First-principles data

We ran HSE06 hybrid DFT on orthorhombic Ca3PbH2 (calcium lead hydride) (space group Cmcm, #63) (remark: doubtful: it includes the strain energy of another functional's geometry) and found that its enthalpy of formation is -0.66 eV atom⁻¹.
We ran DFT-LDA on a (010)-oriented surface of monoclinic MnFeS3 (manganese iron sulfide) (space group P2_1/m, #11) (slab thickness = 4.8 Å) (remark: doubtful) and found that its magnetic moment per atom is 0.09 μB/atom.
We ran TM on rhombohedral Mn2AuC (manganese gold carbide) (space group R-3m, #166) and found that its N(E) within ~0.4 eV of E_F is 0.489 states/eV per atom, its DOS spin polarization near E_F is -37.95 % and its max. atomic spin moment m_s is 2.749 μB.
We ran SCAN+rVV10 on a sheet of CaPS3 (space group R-3) (1 layer) and found that its E_vac − E_CBM is 3.88 eV.
We ran r2SCAN meta-GGA on a (100)-oriented surface of orthorhombic ordered Mg0.4Cd0.6Se0.4Te0.6 (space group Imm2, #44) (slab thickness = 4.5 Å) and found that its ionisation energy is 5.82 eV.
We ran HSE06 hybrid DFT on orthorhombic CaAgSb (calcium silver antimonide) (space group Pnma, #62) and found that its enthalpy of formation is -0.80 eV atom⁻¹.
We ran HSE06 hybrid DFT on a (010)-oriented surface of orthorhombic Pt5PdGe2Si (space group Amm2, #38) (slab thickness = 22.8 Å) and found that its workfunction is 4.96 eV.
When hexagonal Sc5Ge3 (scandium germanide) (space group P6_3/mcm, #193) is calculated with SOGGA11, the N(E) within ~0.4 eV of E_F is 0.681 states/eV per atom.